Simulation summary

Within PBEsol, Ti2TaWN4 [P3m1] (+1.5% biaxial strain in the (0001) plane) is found to have a volume of 10 Å^3/atom. HfNb3S8 [P2/m] was studied in PBE+D3(BJ), where its volume equals 19 Å^3/atom.